| formula | space group | case | theory | remark | formation enthalpy [eV] |
|---|---|---|---|---|---|
| PtAu3 | C2/m | neutral gold-site vacancy (site 2 of 3), 32-atom cell, Pt-rich | WC | doubtful: it includes the strain energy of another functional's geometry | 1.61 |
| GaS (gallium(II) sulfide) | C2/m | neutral sulfur-site vacancy (site 3 of 3), 36-atom cell, S-rich | LDA | doubtful: it includes the strain energy of another functional's geometry | 3.02 |
| Ca2TiIr3 | P63/mmc | neutral calcium-on-iridium antisite defect, 36-atom cell, from the pure elements | r2SCAN | - | 2.79 |
| NbRuRhPt | Pmmm | neutral ruthenium-site vacancy, 32-atom cell, from the pure elements | r2SCAN | - | 1.85 |
| Mg4Rh2AuCu | R-3m | neutral magnesium-site vacancy (14-fold site), 32-atom cell, from the pure elements | r2SCAN | - | 2.48 |
| PdNi3GeSi3 | R3 | neutral palladium-on-nickel antisite defect, 32-atom cell, from the pure elements | rVV10 | doubtful: it includes the strain energy of another functional's geometry | 0.49 |
| Y5Sb3 | P63/mcm | neutral antimony-site vacancy, 32-atom cell, Sb-rich | SOGGA11 | doubtful: it includes the strain energy of another functional's geometry | 4.07 |
| CoNi3Cu2Al6 | Amm2 | neutral copper-on-nickel antisite defect (site 1 of 3), 24-atom cell, from the pure elements | MACE-MPA-0 (machine-learned potential) | - | 0.84 |
| ordered Ba0.5Sr0.5Au2 | P6/mmm | neutral strontium-on-barium antisite defect, 24-atom cell, from the pure elements | r2SCAN+D4 | - | 0.18 |
| SnZrCl6 | R-3 | neutral tin-site vacancy, 32-atom cell, from the pure elements | HSE06 | doubtful: it includes the strain energy of another functional's geometry | 3.35 |
| Bi5S7 | C2/m | neutral sulfur-site vacancy (site 2 of 4), 36-atom cell, S-rich | r2SCAN | - | 0.47 |
| YTi2Rh2 | I4/mmm | neutral yttrium-site vacancy, 25-atom cell, from the pure elements | optB88-vdW | doubtful: it includes the strain energy of another functional's geometry | 3.67 |
| Pt4Sn | C2/c | neutral Pt vacancy (11-fold site), 30-atom cell, Pt-rich | r2SCAN+SOC | doubtful: it includes the strain energy of another functional's geometry | 0.85 |
| YSc4InN6 | P-3m1 | neutral hydrogen in an interstitial position, 36-atom cell, from the pure elements | BEEF-vdW | doubtful: it includes the strain energy of another functional's geometry | 1.06 |
| ScVP2O8 | C2/m | neutral O vacancy (site 2 of 3), 36-atom cell, from the pure elements | BLYP | doubtful: it includes the strain energy of another functional's geometry | 3.75 |
| ordered In0.625Ga0.375As | Pm | neutral arsenic-site vacancy (site 5 of 8), 32-atom cell, from the pure elements | HSE06 | doubtful: it includes the strain energy of another functional's geometry | 2.88 |